DFT results

rock-salt CsH [Fm-3m] by r²SCAN+rVV10 -> Cs 5p electron count per atom (filled states) 6.0, Cs 5p-band center vs. VBM (occupied states) -8.45 eV, H 1s electron count per atom (filled states) 1.6, H 1s-band center vs. VBM (occupied states) -0.69 eV
triclinic NpCuF6 [P-1] by r2SCAN -> calculated VBM–CBM gap 0.75 eV